Calculations on Hf(OMe)4 adsorbed on Si(100)-(2×1), with one Cl on each dimer atom (molecularly adsorbed at 0.85 per nm²) with r²SCAN+rVV10 (remark: at best metastable, as a reacted form is lower in r2SCAN+rVV10) yield a shortest nonbonded distance from adsorbate Hf to surface Cl of 4.03 Å and a largest change in Hf-O bond length on adsorption of 0.018 Å.